{"formula": "amorphous Al2O3 network", "case": "one H2 molecule, transition state at the bottleneck of one cell, ring of 4 Al and 4 O atoms, centered 1.73 Å from the nearest atom of the unperturbed glass, shortest H–Al distance 1.83 Å", "xc": "r²SCAN+rVV10", "remark": "a learned potential made the glass", "molecular Bader charge [e]": -0.10, "separation of the bonded atoms in the molecule [angstrom]": 0.753, "displacement of the most displaced atom of the amorphous host [angstrom]": 0.26, "strain energy of the glass network [eV]": 0.45}
{"formula": "amorphous SiO2 slab with a surface OH density of 4.1 nm⁻² after a single ligand exchange between (NtBu)2(NMe2)2Mo and O-H* giving O-Mo(NtBu)2(NMe2)* and Me2NH", "case": "H2 adsorbed, lateral cell area 1.45 nm², under 10 Pa of gas", "xc": "transition-state theory on HSE06-D3(BJ)//r²SCAN+rVV10", "remark": "not checked against measurements; one patch of a glass that a learned potential made; the slab has a lower form", "log10 θ_mol,eq (fractional, non-reactive) at 250 °C": -7.3}
{"formula": "amorphous form of InGaZnO4", "case": "Ga atom (bonded to 4 O at 1.83 to 1.86 Å) (the lower in coupling of 2 such), non-defective cell, melt-quench realization 1", "xc": "r²SCAN with semicore states", "remark": "such values missed their lab check; a learned potential made the glass", "⁷¹Ga QCC (C_Q) [MHz]": -11.7}
{"formula": "diamond cubic silicon", "sg": "Fd-3m", "case": "H_i, in the q = +1 charge state", "xc": "PBEsol (partly with r²SCAN force constants) + T-matrix", "remark": "not checked against measurements; rough, as an atom is too loosely held to be harmonic; rough, as it relaxed to another structure than r2SCAN's; that move may be an artifact of one k-point; rough, as its distortion may be an artifact of one k-point", "frequency of resonant phonon scattering [THz]": 6.4}